[PBEsol] triclinic Tl2SeSO5 (space group P1): lowest optical phonon at the zone centre (negative if imaginary) = 30.54 cm⁻¹, mean electronic relative permittivity = 3.958, long-wavelength refractive index (mean over directions) = 1.990
[PET-OMat-S (machine-learned potential)] orthorhombic MgSiO3 (space group Ibam), +2.25% shear strain between [001] and [010]: lowest optical phonon at the zone centre (negative if imaginary) = 22.21 cm⁻¹
[PBEsol] tetragonal VGeSb (space group I4mm), on the lattice of VGeAs: lowest optical phonon at the zone centre (negative if imaginary) = 205.2 cm⁻¹
[r2SCAN] rhombohedral PdSrH6 (space group R-3m), -2.25% uniaxial strain along [0001]: lowest optical phonon at the zone centre (negative if imaginary) = 89.81 cm⁻¹, mean electronic relative permittivity = 4.935, long-wavelength refractive index (mean over directions) = 2.221, birefringence (extraordinary less ordinary index) = 0.066
[optPBE-vdW] rhombohedral COSe (space group R3m): lowest optical phonon at the zone centre (negative if imaginary) = 81.85 cm⁻¹
[SevenNet-0 (machine-learned potential)] orthorhombic GaTi5 (space group Cmmm), +1% uniaxial strain along [001] (remark: doubtful: it relaxed to a cell whose proportions differ from the given one's by over 8%): lowest optical phonon at the zone centre (negative if imaginary) = 87.02 cm⁻¹
[HSE06] cubic SnCuNiMg (space group F-43m): lowest optical phonon at the zone centre (negative if imaginary) = 101.9 cm⁻¹
[PBEsol] tetragonal Bi2Mg2NaCs (space group P4mm): lowest optical phonon at the zone centre (negative if imaginary) = 46.37 cm⁻¹, mean lattice thermal conductivity at 300 K = 1.607 W/(m K), lattice thermal conductivity across the c axis at 300 K = 2.188 W/(m K), lattice thermal conductivity along the c axis at 300 K = 0.443 W/(m K), mean lattice thermal conductivity at 300 K with a single isotope of each element = 1.617 W/(m K)
[PBEsol] ZnSe (space group R3m), +2% biaxial strain in the (0001) plane: lowest optical phonon at the zone centre (negative if imaginary) = 43.15 cm⁻¹
[r2SCAN+D3(BJ)] rhombohedral Ca2AsPS6 (space group R3): lowest optical phonon at the zone centre (negative if imaginary) = 40.39 cm⁻¹
[r2SCAN] TiWVC3 (space group P3m1), -0.5% biaxial strain in the (10-10) plane: lowest optical phonon at the zone centre (negative if imaginary) = 107.4 cm⁻¹
[rev-vdW-DF2] rhombohedral SnPb4S4Se (space group R-3m): lowest optical phonon at the zone centre (negative if imaginary) = 20.96 cm⁻¹